{"formula": "amorphous HfO2 with 6.7×10¹⁴ OH/cm²", "case": "reaction O-H* + HfCl4 → O-HfCl3* + HCl at a full inhibitor layer of FC6H4NH2 (bound by FC6H4NH2 + OH* → C6H5NF* + H2O; 3.3 per nm²), 1.19 nm² periodic slab, gas held at 10 Pa", "xc": "transition-state theory on optB88-vdW//r²SCAN+rVV10", "remark": "not checked against measurements; from a constrained structure, not a true saddle; one patch of a glass that a learned potential made; the top may be a constrained point on the way into the layer; with estimated vibrations", "log10 of the net turnover frequency in s⁻¹ at 150 °C, neglecting competing reactions": 3.9, "log10 of the net turnover frequency in s⁻¹ at 250 °C, neglecting competing reactions": 3.2, "log10 of the net turnover frequency in s⁻¹ at 350 °C, neglecting competing reactions": 2.6}